Calculated properties

We ran HSEsol on orthorhombic Sr₂AuSn (#38) and found that its DOS near EF (about ±0.2 eV) is 0.534 states/eV per atom, its mean Fermi speed is 4.164 10⁵ m/s, its Voigt–Reuss–Hill shear modulus is 17.86 GPa, its Young's modulus (Voigt–Reuss–Hill average) is 46.12 GPa, its Poisson's ratio νH in the Hill approximation is 0.291 and its aggregate compressional wave velocity VP is 3.095 km/s.

We ran MS-PBEl on V3Mo4 (I4/mmm) and found that its DOS near EF (about ±0.2 eV) is 0.601 states/eV per atom.

When cubic W₃Pt (#223) (at the lattice parameters of Nb₃Pt) is calculated with DFT (LDA), the DOS near EF (about ±0.2 eV) is 1.035 states/eV per atom.

We ran r2SCAN+rVV10 on CaLaCu2Si4 (Amm2) and found that its DOS near EF (about ±0.2 eV) is 0.304 states/eV per atom.